Simulation summary

formula, symmetry, functional, remark, result
PtSnS2, Pc, r2SCAN+rVV10, -, heat of formation -0.55 eV/atom
monoclinic AlCa3DyO12Ti3, Pc, B3LYP, 4f levels left out, computed energy gap 4.69 eV
AlSi2Bi, P2221, r2SCAN+rVV10, -, D_calc 4.73 g/cc; energy relative to competing phases 203 meV atom⁻¹; cohesive energy per atom 3.78 eV/atom; electronic density of states at the Fermi level N(EF) 0.03 per eV per atom
B20 GeMn, -, PBEsol, -, heat of formation -0.14 eV/atom
orthorhombic Ba3SSi, Cmcm, r2SCAN+rVV10, -, net magnetization 0.00 μ_B/atom
rhombohedral Cu2O3, R-3c, a study of an altermagnet's splitting in HSE06 (with r2SCAN+U's k-mesh correction), from a coarse k-mesh, HSE06-calculated average altermagnetic (AM) splitting of opposite-spin bands 0.081 eV
BaTeO2(SO4), P21, r2SCAN, -, D_calc 4.74 g/cc; energy relative to competing phases 41 meV atom⁻¹; cohesive energy per atom 4.65 eV/atom
hexagonal AgCsFNO3(11-22) surface, P-6m2, r2SCAN, -, surface energy γ 0.22 J/m^2
tetragonal OSZr, -, r2SCAN, -, heat of formation -2.77 eV/atom
trigonal As4Ca4CdI4Mg3, P-3m1, HSE06, -, D_calc 3.81 g/cc; energy relative to competing phases 4 meV atom⁻¹
tetragonal AsCoFMn, P4mm, "PET-OMat, harmonic, on a structure that the potential relaxed and DFT didn't", -, MLIP-predicted lowest ω_opt(Γ) (< 0 if imaginary) -63 1/cm; maximum phonon frequency at Γ from a machine-learned interatomic potential (no NAC) 542 1/cm; phonon ω_max (MLIP) 542 1/cm
hexagonal Pb2PoS, P6_3/mmc, r2SCAN, -, net magnetization 0.00 μ_B/atom
tetragonal O8Pa2ScY, P4/mmm, r2SCAN, -, average volume per atom 12.4 Å³ per atom
tetragonal MnSi2, I4/mmm, "PBEsol+DMFT at 600 K with a fixed double counting, paramagnetic", -, paramagnetic DMFT band gap 0.0 eV; largest instantaneous local magnetic moment along one axis from DMFT 1.95 Bohr magnetons; largest dynamically screened local magnetic moment along a single axis in the paramagnetic phase (DMFT) 0.87 Bohr magnetons
ZrGe2N4, Pm, r2SCAN, -, D_calc 5.52 g/cc; energy relative to competing phases 60 meV atom⁻¹; cohesive energy per atom 5.31 eV/atom
triclinic O7Y2Zr2, P1, r2SCAN, -, bulk modulus B 152 GPa